Calculated properties

When Pd(100) on top of ThP(100) is calculated with r2SCAN+rVV10, the work of separation is 3.60 J/m², the shortest distance across is 2.32 Å and the contact potential is 2.24 eV.
When PtTe<sub>2</sub>(0001) on top of TiRu(100) is calculated with r2SCAN+rVV10, the work of separation is 2.18 J/m², the shortest distance across is 2.63 Å and the contact potential is 0.42 eV.
When Fm-3m ThP(100) on P63/mmc InGaO3(11-20) is calculated with r2SCAN+rVV10, the shortest distance across is 2.34 Å and the interface dipole is -0.64 eV.
We ran HSE06 with spin–orbit coupling on Al0.75Ga0.25P/AlP on Al0.625Ga0.375P(110) and found that its electron barrier from the first layer into the second is -0.148 eV, its hole barrier from the first layer into the second is 0.145 eV, its calculated first layer's gap is 2.234 eV and its calculated second layer's gap is 2.232 eV.